DFT results

compound; space group; system; functional; remark; result
Ni2AuCu; C2/m; -; mBEEF; doubtful; electronic DOS in a window of about ±0.4 eV centered on the Fermi energy 0.815 states/eV per atom
BaNbO3; #65; on the lattice of SrNbO3; DFT-LDA; -; electronic DOS in a window of about ±0.4 eV centered on the Fermi energy 0.231 states/eV per atom
Eu2O2Se; #164; -; GGA-PBEsol; -; "electronic DOS in a window of about ±0.4 eV centered on the Fermi energy 2.119 states/eV per atom; spin polarization near EF 97.09 %; max. Γ phonon freq. (computed cell) 440.3 cm^-1; highest spin moment of any atom 6.136 Bohr magnetons"
Ca6MgCd3In2; #107; -; optB86b-vdW; -; electronic DOS in a window of about ±0.4 eV centered on the Fermi energy 0.612 states/eV per atom
C7Ge4Si; #156; -; GGA-PBEsol; -; electronic DOS in a window of about ±0.4 eV centered on the Fermi energy 0.113 states/eV per atom
Ta2NbCo6Ga3; #71; -; GGA-PBEsol; -; "electronic DOS in a window of about ±0.4 eV centered on the Fermi energy 0.524 states/eV per atom; spin polarization near EF -0.30 %; Voigt–Reuss–Hill shear modulus 92.98 GPa; E_Hill 244.7 GPa; max. Γ phonon freq. (computed cell) 249.1 cm^-1; highest spin moment of any atom 1.016 Bohr magnetons"
NiRu3Cu8; #164; -; HSEsol; -; electronic DOS in a window of about ±0.4 eV centered on the Fermi energy 0.378 states/eV per atom
LaRhGe3; #42; -; GAM; -; electronic DOS in a window of about ±0.4 eV centered on the Fermi energy 0.406 states/eV per atom
Hf4VS6Se4; #156; -; r2SCAN+D3(BJ); -; "electronic DOS in a window of about ±0.4 eV centered on the Fermi energy 0.184 states/eV per atom; spin polarization near EF 66.65 %; highest spin moment of any atom 1.397 Bohr magnetons"
LaNi3Cu2; #191; -; LDA (VWN); -; electronic DOS in a window of about ±0.4 eV centered on the Fermi energy 0.672 states/eV per atom
CuAgMnSbS4; #82; -; HSE; -; "electronic DOS in a window of about ±0.4 eV centered on the Fermi energy 0.097 states/eV per atom; spin polarization near EF -43.03 %; highest spin moment of any atom 4.403 Bohr magnetons"
WIn2PO8; #65; -; MS1; -; electronic DOS in a window of about ±0.4 eV centered on the Fermi energy 0.207 states/eV per atom
CaAuAgSiGe; #20; -; r2SCAN+D3(BJ); -; electronic DOS in a window of about ±0.4 eV centered on the Fermi energy 0.274 states/eV per atom
HfZr5C; Cm; -; r²SCAN; -; "electronic DOS in a window of about ±0.4 eV centered on the Fermi energy 0.863 states/eV per atom; max. Γ phonon freq. (computed cell) 546.0 cm^-1; alloy formation enthalpy from the P-31m parent compounds Hf6C and Zr6C 1.379 meV atom⁻¹"
Sn7Ge3PbSi; #156; at 4.5 GPa; HSE; -; electronic DOS in a window of about ±0.4 eV centered on the Fermi energy 0.035 states/eV per atom
AlSnCu; #46; -; HSE; -; "electronic DOS in a window of about ±0.4 eV centered on the Fermi energy 0.271 states/eV per atom; max. Γ phonon freq. (computed cell) 230.8 cm^-1; alloy formation enthalpy from the I4/mcm parent compounds Al2Cu and Sn2Cu 45.06 meV atom⁻¹"